Simulation summary

Li3Ta8Ir8Al3Sn5 (Pmm2), (100) surface; r²SCAN; E_vac − EF: 4.11 eV
UNiSi2 (Cmcm), (111) surface; r²SCAN; E_vac − EF: 3.55 eV
Rh2ZnTe (Fm-3m), (331) surface; r2SCAN+rVV10; E_vac − EF: 4.73 eV
Nb4WSiB2 (I4/mcm), (102) surface; r²SCAN; E_vac − EF: 4.13 eV